DFT results

compound & space group & system & method & remark & result \\
\hline
Gd-substituted wurtzite GaN (4.17% cation-site substitution) & - & unstressed, disorder represented by a single Ga$_{46}$Gd$_2$N$_{48}$ quasirandom cell & r²SCAN+rVV10 & not checked against measurements & thickness-extensional coupling factor squared, k_t² 2.1 % \\
F occupying the oxygen site in a-InGaZnO$_4$ & - & on the site of the oxygen atom that had bonds of 1.86, 1.97 and 2.21 Å to Ga, Zn and In, E$_F$ at the bottom of the conduction band, with respect to ½F$_2$ and ½O$_2$ & r²SCAN & a learned potential made the glass; not checked against measurements; one site in one model; in a larger cell the conduction band may take its electrons; includes a lasting rearrangement of the glass & E$_{form}$, charge state -1 1.01 eV \\
a-MoO$_3$ surface (4.1 OH nm⁻²) representing the native oxide of molybdenum & - & HfCl4 adsorbed on a full inhibitor layer of acetylacetone (enol) (bound by Hacac + OH* → C5H7O2* + H2O; 4.1 per nm²), in-plane cell area 1.46 nm² & optB88-vdW//r²SCAN+rVV10 & not checked against measurements; one patch of a glass that a learned potential made; the inhibitor has turned some surface atoms into loose molecules, and may etch & adsorption energy for molecular (undissociated) adsorption, negative if favourable -1.37 eV \\
amorphous ternary oxide containing indium and gallium in a mole ratio of 3 to 1 & - & O atom (bonded to 2 In and 1 Ga; 4.00 Å from the defect) at interstitial H (charge +1; as a hydroxyl; nearest metals In at 2.6 Å, In at 2.6 Å, Ga at 2.8 Å, In at 2.8 Å and In at 3.2 Å) & r²SCAN & such values missed their lab check; a learned potential made the glass; includes a lasting rearrangement of the glass & ¹⁷O quadrupole coupling C_Q (eQV_zz/h) 4.05 MHz; EFG asymmetry parameter η 0.27 \\
adsorbate-free Rh(111) & - & Cl atom (bonded to 3 Rh of the surface; one of 2 alike) of reacted InCl3 (split into ClIn (on Rh) and 2 × Cl (on Rh)), adsorbate coverage of 1.01 per nm² & RPBE ΔSCF on r²SCAN+rVV10 geometries & its lab check passed, but had no case like this; other products may be lower & binding energy of the Cl 2p3/2 photoemission line (zero at the Fermi level, calibrated using one measured line) 198.71 eV \\
a 7-layer stack of BN in Ab Bc Ca Ab Bc Ca Ab stacking & - & sites lettered from the bottom, anions in capitals & r²SCAN+rVV10 & - & lattice const. (fixed to the 1L value) 2.498 Å; electrostatic potential step Δφ across the slab (vacuum above minus below) 739.1 mV; perpendicular 2D polarization P$_⊥$ (positive from bottom to top) 6.544 pC/m \\
adsorbate layer of SiH on NiSi$_2$(111) with Si termination & - & slab cell with a surface area of 1.15 nm² & RPBE//rev-vdW-DF2 & not checked against measurements; at best metastable in rev-vdW-DF2 & E$_f$ per adsorbate at 11.3 nm⁻² (average, referenced to SiH$_4$(g) and H$_2$(g)) 0.18 eV \\
the transition state of the gas-phase reaction Hf(CH3)2Cp2 + Si(OH)2(OSiH3)2 → Hf(OSi(OH)(OSiH3)2)(CH3)Cp2 + CH4 & - & singlet path; second reactant: a molecular model of a geminal silanol; surface modeled: silica & ωB97X-D3(BJ) & - & absolute value of the imaginary frequency 398 cm⁻¹; r_Hf–H (extra reactant–reactant bond) 2.21 Å; Hf-H Mayer bond order (extra bond between the reactants) 0.13; Hirshfeld fragment charge (first reactant) 0.07 e \\
adlayer of tmm on Al-terminated RuAl(100) & - & 1.07 nm² cell, tmm: trimethylenemethane & r²SCAN+rVV10//rev-vdW-DF2 & not checked against measurements & E$_f$ per adsorbate at 0.9 nm⁻² (average, referenced to CH$_4$(g) and H$_2$(g)) 3.14 eV; E$_f$ per adsorbate at 1.9 nm⁻² (average, referenced to CH$_4$(g) and H$_2$(g)) 3.08 eV; E$_f$ per adsorbate at 2.8 nm⁻² (average, referenced to CH$_4$(g) and H$_2$(g)) 3.10 eV; E$_f$ per adsorbate at 3.7 nm⁻² (average, referenced to CH$_4$(g) and H$_2$(g)) 3.56 eV \\
the gas-phase reaction Al(CH3CH(CH2)CH3)Cl2 → AlHCl2 + CH3C(CH2)CH3 & - & - & transition-state theory on ωB97M-V//PBE0-D3(BJ) with Lindemann falloff & this method missed its lab check on main-group rates & common logarithm of the gas-phase rate coefficient in s⁻¹ at 300 °C, N$_2$ pressure 100 Pa 1.2 \\
polar orthorhombic HfO$_2$ & No. 29 & C atom occupying an O lattice site adjacent to a F atom occupying an O lattice site (C$_{O}$–F$_{O}$), most stable configuration of each charge state & HSE06 & its two charges lie on unlike sites or axes; not checked against measurements & ε(+1/-1) − E$_{VBM}$ at ΔV/V = -1.5% (hydrostatic) 2.928 eV; ε(+1/-1) − E$_{VBM}$ at ΔV/V = +1.5% (hydrostatic) 2.926 eV; ε(+1/-1) − E$_{VBM}$ at -2% biaxial (001) strain 2.937 eV; ε(+1/-1) − E$_{VBM}$ at +2% biaxial (001) strain 2.939 eV; thermodynamic transition level ε(+1/-1) relative to the valence band maximum, uniaxial stress along [100] giving -1% strain 2.936 eV; thermodynamic transition level ε(+1/-1) relative to the valence band maximum, uniaxial stress along [100] giving +1% strain 2.915 eV \\
a single W adatom on Cu(100) with Sn in a quarter of its top layer & - & - & r²SCAN+rVV10 & the adatom is metastable, as it's lower once it enters or rearranges the surface; the added element's arrangement is assumed & energy change upon incorporation by exchange with a surface atom -2.128 eV \\